Calculated properties

We ran r²SCAN on HfZr₂N₂ [P2/m] and found that its heat of formation is -1.66 eV atom⁻¹.

We ran r²SCAN on rutile-type SiO₂ (remark: doubtful: it includes the strain energy of another functional's geometry) and found that its heat of formation is -2.80 eV atom⁻¹. Measurements on it find a formation enthalpy of -874.4 kJ/mol (stishovite, 298 K).

We ran MACE-MPA-0 (machine-learned potential) on GaAl₂N₂As [P2₁] and found that its heat of formation is -0.71 eV atom⁻¹.

We ran AM05 on PdBiSb [P1̄] (remark: doubtful: it includes the strain energy of another functional's geometry) and found that its heat of formation is -0.26 eV atom⁻¹.

We ran DFT-LDA on Ti₃Al₈ [C2/m] (remark: doubtful: it includes the strain energy of another functional's geometry) and found that its heat of formation is -0.36 eV atom⁻¹.

We ran MACE-MPA-0+D3(BJ) (machine-learned potential) on SrH₄O₃ [Pmc2₁] and found that its heat of formation is -1.77 eV atom⁻¹. Measurements on SrH4O3 (Pmc21) find a formation enthalpy of -302.3 kcal/mol, or -1.639 eV/atom (298 K).

When In₃Al₃AsPSb₄ [Cm] is calculated with GGA-PBEsol (remark: doubtful: it includes the strain energy of another functional's geometry), the heat of formation is -0.11 eV atom⁻¹.

When SnGeSi4O12 [C2] is calculated with GGA-PBE, the heat of formation is -2.26 eV atom⁻¹.

We ran GGA-PBEsol on Hf₂SnSiO₈ [P1̄] and found that its heat of formation is -2.77 eV atom⁻¹.

We ran PBE+D3(BJ) on an isolated sheet of NbWTe₄ [Cm] (thickness 1 layer) and found that its heat of formation is -0.10 eV atom⁻¹.

When MgCdZn₂O₄ [Amm2] is calculated with GGA-PBE, the heat of formation is -1.59 eV atom⁻¹.

We ran GGA-PBEsol on an isolated sheet of NiGaS₂BrCl and found that its heat of formation is -0.61 eV atom⁻¹.

When Co₄Sb₃AsS₄ [R3] is calculated with PET-OMat-S+D3(BJ) (machine-learned potential), the heat of formation is -0.51 eV atom⁻¹.

We ran PET-MAD-S 1.6 (machine-learned potential) on InW3 [Fm-3m] and found that its heat of formation is 0.59 eV atom⁻¹.

We ran PET-OMat-S (machine-learned potential) on Ti₃Co₃Si₂Ge [P6̄] and found that its heat of formation is -0.73 eV atom⁻¹.

We ran GGA-PBE on Ta2Sn2S6TeSe [P3m1] (remark: doubtful: it includes the strain energy of another functional's geometry) and found that its heat of formation is -0.54 eV atom⁻¹.